r2SCAN + T-matrix and Boltzmann transport predicts that the point defect P_N in wurtzite AlN (#186) (defect charge +1, spin moment 1 μB, 1×10²⁰ defects per cm³, phonon-electron scattering not included) (remark: this method missed its lab check on dopants that give free carriers; the defect's scattering is probably a little low; leaves out scattering by the defect's spin or reorientation) has an average inverse phonon lifetime due to defects at 2 THz of 6.8 ns⁻¹, an average inverse phonon lifetime due to defects at 3 THz of 57 ns⁻¹, an average inverse phonon lifetime due to defects at 4 THz of 380 ns⁻¹, an average inverse phonon lifetime due to defects at 6 THz of 250 ns⁻¹, an average inverse phonon lifetime due to defects at 8 THz of 160 ns⁻¹ and an average inverse phonon lifetime due to defects at 12 THz of 140 ns⁻¹.

HSE06 + Boltzmann transport with a constant relaxation time predicts that Ca2Cu (#62) (r²SCAN geometry, b < a < c setting) (remark: the same calculation in r2SCAN missed its lab check on Hall coefficients for a constant mean free path; without dispersion, so weakly bound layers or chains may lie too far apart) has an ordinary Hall coefficient for B ∥ a and ωcτ ≪ 1 at 295 K (RH < 0 for electrons) of -1.65 ×10⁻¹⁰ m³/C, an ordinary Hall coefficient R0 at 295 K in a weak field parallel to b (negative for electron-like carriers) of 0.864 ×10⁻¹⁰ m³/C, an ordinary weak-field Hall coefficient at 295 K with the field along the c axis (negative for electron-like carriers) of -0.400 ×10⁻¹⁰ m³/C and an ordinary RH at 295 K (low-field limit, directional average, negative if electron-like) of -0.395 ×10⁻¹⁰ m³/C.

r2SCAN+rVV10 predicts that BuSH adsorbed on amorphous Si2N2O with 1.7 NH2, 3.4 OH and 3.4 NH per nm² (molecular adsorbate, areal density 0.85 nm⁻²) (remark: one small patch, and a learned potential made the glass; the surface is metastable, as it has a lower form) has a Q_Bader(adsorbate), net of 0.00 e and a vacuum level shift ΔE_vac due to adsorption of -0.16 eV.

scalar-relativistic ωB97M-V predicts that a pair of neutral Ag and Os atoms in vacuum (lowest-lying state found, unrestricted orbitals) (remark: unlike r2SCAN's) has a 2M_S at R = 0.45 Å of 1.

HSE06 on r2SCAN geometries predicts that Ge on Sb's site at the intrinsic stacking fault on (111) in GaSb (#216) (charge state -1) (remark: not checked against measurements) has a dopant segregation energy at the site closest to the fault plane, taken from the side of the polar fault with the lower dopant energy, negative values meaning segregation is favored of 0.054 eV and a minimum segregation energy over sites near the planar fault, for the side of the polar fault on which the defect has the lower energy, negative if bound to the fault of 0.030 eV.

ωB97M-V//ωB97X-D3(BJ) gives the gas-phase silylation reaction SnCl4 + SiHCl3 → Sn(SiCl3)Cl3 + HCl (remark: not checked against measurements) a 298 K activation enthalpy for the singlet channel measured from the separated-reactant asymptote of 226.8 kJ mol⁻¹.

DD-PBE0 gives F at an interstitial site in amorphous In-Ga-Zn oxide (In:Ga:Zn = 3:2:1 at. ratio) (fluoride site at q = -1, bond lengths F–In 2.07 Å and F–Zn 2.11 Å, EF at the CBM, referenced to ½F2) (remark: a learned potential made the glass; not checked against measurements; one site in one model) a charged-state formation energy (q = -1) of -3.39 eV.

r2SCAN+rVV10 predicts that rutile TiO2 with 4 Ga for Ti and 4 Ta for Ti in 8 formula units (lowest arrangement found, stress-free, space group P-421m, the ideal rutile cell's axes a ≤ b) (remark: this method missed its lab check; undoped rutile TiO2 comes out much too soft) has an ω_soft (E ∥ a) of 105 cm-1, a polar soft-mode frequency ωSM along b of 105 cm-1, an ω_soft (E ∥ c) of 293 cm-1, a soft-mode share of the a-axis lattice permittivity of 0.21, a soft-mode share of the b-axis lattice permittivity of 0.21 and a fraction of the c-axis ionic permittivity due to the soft mode of 0.32.

LAK on r2SCAN geometries gives a Ga atom (bonded to 4 O; 3.31 Å from the defect) at an O vacancy (charge 0; the missing O was bonded to 2 In, 1 Ga and 1 Zn; nearest metals Ga at 1.5 Å, Zn at 2.2 Å, In at 2.3 Å, In at 2.8 Å and Ga at 3.3 Å) in amorphous InGaZnO4 (cooled at 270 K/ps) (remark: such values missed their lab check; a learned potential made the glass) a ⁷¹Ga NMR quadrupolar coupling parameter C_Q of 15.7 MHz.

CCSD(T)//ωB97X-D3(BJ) predicts that the gas-phase dissociative electron attachment e⁻ + SnClI3 → SnClI2 + I⁻ (remark: not checked against measurements) has a 0 K thermochemical threshold energy of -0.64 eV.

ωB97M-V//ωB97X-D3(BJ) predicts that gaseous Nb(SH)2 (name: bis(sulfanyl)niobium) (remark: not checked against measurements) has an IP_vert of 7.65 eV, an adiabatic ionisation potential (AIP) of 7.35 eV and an EA_v of 1.25 eV.

harmonic transition-state theory on RPBE//rev-vdW-DF2 gives H atom transfer from adsorbed CF3CHCHC(CF3)O to the Al-terminated θ-CuAl2(001) surface, leaving CF3CCHC(CF3)O* (remark: the surface itself rearranges) a log10 of the reverse rate constant in s⁻¹ at 300 °C, per site at unit coverages of 6.0.